Computed values

Compound  Space group  Functional  Remark  Mixing energy relative to Rb2Sb2SSe3 and Rb2Sb2STe3 in the P1 structure [meV per atom]
ordered RbSbS0.5Te0.5Se  P1  DFT-LDA  doubtful: it includes the strain energy of another functional's geometry  6.937